First-principles data

PBEsol run on amorphous InGaZnO₄ surface carrying 6.9 × 10¹⁴ OH/cm², band of the rock of CH3 bonded to C (mixed with the C-C stretch of CH3 bonded to C; the 3rd highest in wavenumber of 4 such; 2 modes per cell) at the reacting site before the step O-AlMe(OiPr)* + H2O → O-Al(OH)(OiPr)* + CH4 (earlier: AlMe2(OiPr) monomer binds at O-H and loses Me as CH4), lateral cell size 1.2 nm² (remark: not checked against measurements; one small patch, and a learned potential made the glass) finished: surface-normal component of the infrared intensity per cell = 0.4 km/mol
rev-vdW-DF2 run on α-cristobalite SiO2(101) with 4.9 single silanols per nm², band of the symmetric C-H stretch of CH3 bonded to O (2 modes per cell) at the reacting site after the step O-Hf(OMe)3* + H2O → O-Hf(OH)(OMe)2* + MeOH (earlier: Hf(OMe)4 monomer binds at O-H and loses OMe as MeOH), 1.6 nm² cell (remark: not checked against measurements; the product may have lower forms) finished: surface-normal component of the infrared intensity per cell = 57 km/mol
PBEsol run on otherwise hydrogen-terminated Si(110) surface, band of the antisymmetric Ge-H stretch of GeH3 bonded to Ge (2 modes per cell) at the reacting site after the step Ge2H6(g) → GeH3* + GeH3* (at two bonded surface atoms (bare Ge and bare Ge)), lateral cell size 1.3 nm² (remark: not checked against measurements; the product may have lower forms; rough, from few k-points) finished: absolute IR intensity A per cell (E ∥ surface, both directions summed) = 300 km/mol
PBEsol run on adsorbate-free Ru(0001), band of the skeletal bend at Ru bonded to C and 9 Ru (mixed with the skeletal bend at CH bonded to two C, Pt and Ru; skeletal bend at C bonded to three C and Pt; one mode per cell) at the reacting site after the step Pt(MeCp)Me3 → C9H15Pt* + H* (Pt(MeCp)Me3 dissociates at a C-H bond of the ring's methyl), lateral cell size 1.0 nm² (remark: not checked against measurements; the product may have lower forms) finished: surface-normal component of the infrared intensity per cell = 4.0 km/mol
rev-vdW-DF2 run on (0001) face of beta-Si₃N₄ carrying 6.0 OH sites and 6.0 NH sites per nm², band of the N-H stretch of hydrogen-bonded NH bonded to two Si (one mode per cell) at the reacting site before the step O-H* + SiMe3(NMe2) → O-SiMe3* + HNMe2, lateral cell size 1.5 nm² (remark: not checked against measurements) finished: surface-normal component of the infrared intensity per cell = 10 km/mol
r2SCAN+rVV10 run on hydroxylated (1̄11) face of monoclinic-phase HfO₂ with singly coordinated OH at 2.3 nm⁻² and bridging OH at 2.3 nm⁻², band of the symmetric Ga-C stretch of CH2 bonded to C and Ga (2 modes per cell) at the reacting site after the step O-H* + GaEt3 → O-GaEt2* + C2H6, lateral cell size 1.3 nm² (remark: not checked against measurements; the product may have lower forms; less sure, as it couples to atoms that were held) finished: surface-normal component of the infrared intensity per cell = 11 km/mol